At the ωB97M-V/SMD//B3LYP-D4 with no outer waters level, the aqueous conversion of [Mn(C3H2O4)(H2O)4] (octahedral, sextet, ligand bound by 2 carboxyl O) to [Mn(C3H2O4)(H2O)5] (octahedral, sextet, ligand bound by 1 carboxyl O) (balanced by liquid water; ligand, in any protonation state: malonate) (remark: not checked against measurements) shows a ΔG° at 25 °C of 21.6 kJ mol⁻¹.
At the r2SCAN-D4/SMD//B3LYP-D4 with no outer waters level, the aqueous conversion of [Zr(C2H4NO2)(OH)3(H2O)] (distorted octahedral, singlet, ligand bound by 1 amine N and 1 carboxyl O) to [Zr(C2H4NO2)(OH)3(H2O)2] (capped octahedral, singlet, ligand bound by 1 amine N and 1 carboxyl O) (balanced by liquid water; ligand, in any protonation state: glycinate) (remark: not checked against measurements) shows a ΔG° at 25 °C of 11.1 kJ mol⁻¹.
According to ωB97M-V/SMD//B3LYP-D4 with no outer waters, the aqueous conversion of [Ni(C10H12N2O8)(H2O)]²⁻ (octahedral, triplet, ligand bound by 2 amine N and 3 carboxyl O) to [Ni(C10H12N2O8)]²⁻ (octahedral, triplet, ligand bound by 2 amine N and 4 carboxyl O) (balanced by liquid water; ligand, in any protonation state: ethylenediaminetetraacetate) (remark: not checked against measurements; a species may have a lower form) has a ΔG° at 25 °C of -16.5 kJ mol⁻¹.
According to ωB97M-V/SMD//B3LYP-D4 with no outer waters, the aqueous conversion of [HfF3(H2O)5]⁺ (dodecahedral, singlet) to [HfF3(H2O)3]⁺ (octahedral, singlet) (equation balanced using liquid H2O) (remark: not checked against measurements; a structure keeps a stray imaginary mode) has a ΔG° at 25 °C of 1.0 kJ mol⁻¹.
At the r2SCAN-D4/SMD//B3LYP-D4 with no outer waters level, the aqueous conversion of [FeCl5(H2O)]²⁻ (octahedral, sextet) to [FeCl5]²⁻ (trigonal bipyramidal, sextet) (balanced by liquid water) (remark: not checked against measurements) shows a ΔG° at 25 °C of -15.6 kJ mol⁻¹.
According to r2SCAN-D4/SMD//B3LYP-D4 with no outer waters, the aqueous conversion of [Sn(H2O)5]²⁺ (roughly square pyramidal, singlet) to [Sn(H2O)4]²⁺ (seesaw, singlet) (equation balanced using liquid H2O) (remark: not checked against measurements) has a ΔG° at 25 °C of 6.8 kJ mol⁻¹.
According to ωB97M-V/SMD//B3LYP-D4 with no outer waters, the aqueous conversion of [Al(C2H4NO2)(OH)(H2O)3]⁺ (octahedral, singlet, ligand bound by 1 amine N and 1 carboxyl O) to [Al(C2H5NO2)(OH)2(H2O)3]⁺ (octahedral, singlet, ligand bound by 1 carboxyl O, protonated at amine N) (balanced by liquid water; ligand, in any protonation state: glycinate) (remark: not checked against measurements) has a ΔG° at 25 °C of 23.9 kJ mol⁻¹.
According to LC-ωPBE-D3(BJ)/SMD//B3LYP-D4 with no outer waters, the aqueous conversion of [VO(H2O2)(O2)2]⁻ (roughly pentagonal pyramidal, singlet, ligand bound by 4 O and 1 OH, protonated at O and coordinated O) to [VO(HO2)2(O2)]⁻ (square pyramidal, singlet, ligand bound by 4 O, protonated at O ×2) (balanced by liquid water; ligand, in any protonation state: peroxide) (remark: not checked against measurements) has a ΔG° at 25 °C of 2.3 kJ mol⁻¹.
According to r2SCAN-D4/SMD//B3LYP-D4 with no outer waters, the aqueous conversion of [WO2(C3H3O4)(OH)(H2O)] (distorted octahedral, singlet, ligand bound by 2 carboxyl O, protonated at carboxyl O) to [WO2(C3H3O4)(OH)(H2O)] (octahedral, singlet, ligand bound by 2 carboxyl O, protonated at carboxyl O) (ligand, in any protonation state: malonate) (remark: not checked against measurements) has a ΔG° at 25 °C of 10.8 kJ mol⁻¹.
According to ωB97M-V/SMD//B3LYP-D4 with 12 explicit outer waters and a learned potential's vibrations, the aqueous conversion of [Cu(N2H4)(H2O)3]⁺ (tetrahedral, singlet, ligand bound by 1 amine N) to [Cu(N2H4)(H2O)2]⁺ (T-shaped, singlet, ligand bound by 1 amine N) (balanced by liquid water; ligand, in any protonation state: hydrazine) (remark: not checked against measurements; unsure by about 10 kJ/mol) has a ΔG° at 25 °C of 5.0 kJ mol⁻¹.
At the ωB97M-V/SMD//B3LYP-D4 with 12 explicit outer waters and a learned potential's vibrations level, the aqueous conversion of [Bi(CH3N5)(OH)(H2O)4]²⁺ (pentagonal pyramidal, singlet, ligand bound by 1 ring N, protonated at ring N) to [Bi(CH3N5)(OH)(H2O)5]²⁺ (pentagonal bipyramidal, singlet, ligand bound by 1 ring N, protonated at ring N) (balanced by liquid water; ligand, in any protonation state: 5-aminotetrazolate) (remark: not checked against measurements; unsure by about 10 kJ/mol) shows a ΔG° at 25 °C of 24.0 kJ mol⁻¹.
According to ωB97M-V/SMD//B3LYP-D4 with no outer waters, the aqueous conversion of [InCl4(H2O)2]⁻ (distorted octahedral, singlet) to [InCl4]⁻ (tetrahedral, singlet) (equation balanced using liquid H2O) (remark: not checked against measurements) has a ΔG° at 25 °C of -12.0 kJ mol⁻¹.
At the ωB97M-V/SMD//B3LYP-D4 with 12 explicit outer waters and a learned potential's vibrations level, the aqueous conversion of [Ta(C4H3O6)(OH)3]⁻ (octahedral, singlet, ligand bound by 1 alcohol O and 2 carboxyl O, protonated at alcohol O) to [Ta(C4H4O6)(OH)4]⁻ (octahedral, singlet, ligand bound by 1 alcohol O and 1 carboxyl O, protonated at alcohol O and carboxyl O) (balanced by liquid water; ligand, in any protonation state: L-tartrate) (remark: not checked against measurements; unsure by about 10 kJ/mol) shows a ΔG° at 25 °C of 19.0 kJ mol⁻¹.
At the ωB97M-V/SMD//B3LYP-D4 with no outer waters level, the aqueous conversion of [Ge(C2H3O2)(C2H4O2)(OH)3] (trigonal bipyramidal, singlet, ligand bound by 2 carboxyl O, protonated at carboxyl O) to [Ge(C2H3O2)2(OH)2] (octahedral, singlet, ligand bound by 4 carboxyl O) (balanced by liquid water; ligand, in any protonation state: acetate) (remark: not checked against measurements) shows a ΔG° at 25 °C of 4.8 kJ mol⁻¹.
According to LC-ωPBE-D3(BJ)/SMD//B3LYP-D4 with no outer waters, the aqueous conversion of HSO3⁻ (singlet, protonated at O) to HSO3⁻ (singlet, protonated at S) (ligand, in any protonation state: sulfite) (remark: not checked against measurements) has a ΔG° at 25 °C of -19.4 kJ mol⁻¹.
According to ωB97M-V/SMD//B3LYP-D4 with no outer waters, the aqueous conversion of [Bi(HO2)(OH)(H2O)3]⁺ (roughly square pyramidal, singlet, ligand bound by 1 O, protonated at O) to [Bi(HO2)(OH)(H2O)2]⁺ (seesaw, singlet, ligand bound by 1 O, protonated at O) (balanced by liquid water; ligand, in any protonation state: peroxide) (remark: not checked against measurements) has a ΔG° at 25 °C of -7.0 kJ mol⁻¹.
At the ωB97M-V/SMD//B3LYP-D4 with 12 explicit outer waters and a learned potential's vibrations level, the aqueous conversion of [MnF2(OH)(H2O)3]⁻ (octahedral, sextet) to [MnF2(OH)(H2O)]⁻ (tetrahedral, sextet) (balanced by liquid water) (remark: not checked against measurements; unsure by about 10 kJ/mol) shows a ΔG° at 25 °C of 8.0 kJ mol⁻¹.
According to ωB97M-V/SMD//B3LYP-D4 with no outer waters, the aqueous conversion of [Ru(NH2OH)(OH)(H2O)4]²⁺ (octahedral, doublet, ligand bound by 1 amine N, protonated at O on N) to [Ru(NH2OH)(OH)(H2O)4]²⁺ (octahedral, doublet, ligand bound by 1 O on N, protonated at amine N) (ligand, in any protonation state: hydroxylamine) (remark: not checked against measurements) has a ΔG° at 25 °C of 5.8 kJ mol⁻¹.
At the ωB97M-V/SMD//B3LYP-D4 with no outer waters level, the aqueous conversion of [Ce(C4H4O6)(H2O)6]²⁺ (square antiprismatic, singlet, ligand bound by 1 alcohol O and 1 carboxyl O, protonated at alcohol O and carboxyl O) to [Ce(C4H4O6)(H2O)6]²⁺ (capped square antiprismatic, singlet, ligand bound by 1 alcohol O, 1 alcohol OH and 1 carboxyl O, protonated at carboxyl O and coordinated alcohol O) (ligand, in any protonation state: L-tartrate) (remark: not checked against measurements) shows a ΔG° at 25 °C of 6.9 kJ mol⁻¹.
According to PBE0-D3(BJ)/SMD//B3LYP-D4 with no outer waters, the aqueous conversion of [Al(C2H7O7P2)(H2O)4]²⁺ (octahedral, singlet, ligand bound by 2 phosphoryl O, protonated at alcohol O and phosphoryl O ×3) to [Al(C2H7O7P2)(H2O)5]²⁺ (octahedral, singlet, ligand bound by 1 phosphoryl O, protonated at alcohol O and phosphoryl O ×3) (balanced by liquid water; ligand, in any protonation state: 1-hydroxyethane-1,1-diphosphonate) (remark: not checked against measurements) has a ΔG° at 25 °C of -4.5 kJ mol⁻¹.
According to PBE0-D3(BJ)/SMD//B3LYP-D4 with no outer waters, the aqueous conversion of [WO2(C4H3O6)(OH)(H2O)]²⁻ (distorted octahedral, singlet, ligand bound by 1 alcohol O and 1 carboxyl O, protonated at alcohol O) to [WO2(C4H3O6)(OH)]²⁻ (octahedral, singlet, ligand bound by 1 alcohol O and 2 carboxyl O, protonated at alcohol O) (balanced by liquid water; ligand, in any protonation state: L-tartrate) (remark: not checked against measurements) has a ΔG° at 25 °C of -12.8 kJ mol⁻¹.
At the ωB97M-V/SMD//B3LYP-D4 with no outer waters level, the aqueous conversion of [Ga(C4H3O6)(H2O)3] (octahedral, singlet, ligand bound by 1 alcohol O and 2 carboxyl O, protonated at alcohol O) to [Ga(C4H4O6)(OH)(H2O)3] (octahedral, singlet, ligand bound by 1 alcohol O and 1 carboxyl O, protonated at alcohol O and carboxyl O) (balanced by liquid water; ligand, in any protonation state: L-tartrate) (remark: not checked against measurements) shows a ΔG° at 25 °C of 11.1 kJ mol⁻¹.
According to ωB97M-V/SMD//B3LYP-D4 with 12 explicit outer waters and a learned potential's vibrations, the aqueous conversion of [La(NH3)(H2O)7]³⁺ (square antiprismatic, singlet) to [La(NH3)(H2O)8]³⁺ (tricapped trigonal prismatic, singlet) (balanced by liquid water) (remark: not checked against measurements; unsure by about 10 kJ/mol) has a ΔG° at 25 °C of 17.0 kJ mol⁻¹.
At the LC-ωPBE-D3(BJ)/SMD//B3LYP-D4 with no outer waters level, the aqueous conversion of [Sn(HPO4)(OH)4(H2O)]²⁻ (octahedral, singlet, ligand bound by 1 phosphoryl O, protonated at phosphoryl O) to [Sn(H2PO4)(OH)5]²⁻ (octahedral, singlet, ligand bound by 1 phosphoryl O, protonated at phosphoryl O ×2) (balanced by liquid water; ligand, in any protonation state: phosphate) (remark: not checked against measurements) shows a ΔG° at 25 °C of 0.9 kJ mol⁻¹.
At the PBE0-D3(BJ)/SMD//B3LYP-D4 with no outer waters level, the aqueous conversion of [Mn(SO4)(H2O)5] (octahedral, sextet, ligand bound by 1 sulfuryl O) to [Mn(SO4)(H2O)4] (trigonal bipyramidal, sextet, ligand bound by 1 sulfuryl O) (balanced by liquid water; ligand, in any protonation state: sulfate) (remark: not checked against measurements) shows a ΔG° at 25 °C of 13.1 kJ mol⁻¹.
At the PBE0-D3(BJ)/SMD//B3LYP-D4 with no outer waters level, the aqueous conversion of [Ca(C6H5O7)(H2O)5]⁻ (dodecahedral, singlet, ligand bound by 1 alcohol OH and 2 carboxyl O, protonated at coordinated alcohol O) to [Ca(C6H5O7)(H2O)4]⁻ (capped octahedral, singlet, ligand bound by 1 alcohol OH and 2 carboxyl O, protonated at coordinated alcohol O) (balanced by liquid water; ligand, in any protonation state: citrate) (remark: not checked against measurements) shows a ΔG° at 25 °C of -5.2 kJ mol⁻¹.
According to r2SCAN-D4/SMD//B3LYP-D4 with no outer waters, the aqueous conversion of [VF(OH)(H2O)4]⁺ (octahedral, triplet) to [VF(OH)(H2O)3]⁺ (trigonal bipyramidal, triplet) (equation balanced using liquid H2O) (remark: not checked against measurements) has a ΔG° at 25 °C of 20.0 kJ mol⁻¹.
According to ωB97M-V/SMD//B3LYP-D4 with 12 explicit outer waters and a learned potential's vibrations, the aqueous conversion of [Bi(OH)2(H2O)4]⁺ (octahedral, singlet) to [Bi(OH)2(H2O)3]⁺ (square pyramidal, singlet) (balanced by liquid water) (remark: not checked against measurements; unsure by about 10 kJ/mol) has a ΔG° at 25 °C of 4.0 kJ mol⁻¹.
According to LC-ωPBE-D3(BJ)/SMD//B3LYP-D4 with no outer waters, the aqueous conversion of [Cu(CH3O3S)(H2O)5]⁺ (octahedral, doublet, ligand bound by 1 sulfuryl O) to [Cu(CH3O3S)(H2O)3]⁺ (square planar, doublet, ligand bound by 1 sulfuryl O) (balanced by liquid water; ligand, in any protonation state: methanesulfonate) (remark: not checked against measurements) has a ΔG° at 25 °C of 9.7 kJ mol⁻¹.
According to PBE0-D3(BJ)/SMD//B3LYP-D4 with no outer waters, the aqueous conversion of [SiF(OH)4]⁻ (trigonal bipyramidal, singlet) to [SiOF(OH)2]⁻ (tetrahedral, singlet) (equation balanced using liquid H2O) (remark: not checked against measurements) has a ΔG° at 25 °C of 2.4 kJ mol⁻¹.
At the ωB97M-V/SMD//B3LYP-D4 with 12 explicit outer waters and a learned potential's vibrations level, the aqueous conversion of [Au(C6H4N3)(H2O)] (linear, singlet, ligand bound by 1 ring N) to [Au(C6H5N3)(OH)] (linear, singlet, ligand bound by 1 ring N, protonated at ring N) (balanced by liquid water; ligand, in any protonation state: benzotriazole) (remark: not checked against measurements; unsure by about 10 kJ/mol) shows a ΔG° at 25 °C of 20.0 kJ mol⁻¹.
At the PBE0-D3(BJ)/SMD//B3LYP-D4 with no outer waters level, the aqueous conversion of [Co(H2O2)(O2)(H2O)4]⁺ (octahedral, quintet, ligand bound by 1 O and 1 OH, protonated at O and coordinated O) to [Co(HO2)2(H2O)4]⁺ (octahedral, singlet, ligand bound by 2 O, protonated at O ×2) (balanced by liquid water; ligand, in any protonation state: peroxide) (remark: not checked against measurements; a ligand is largely a radical, so the oxidation state is only formal) shows a ΔG° at 25 °C of 85.0 kJ mol⁻¹.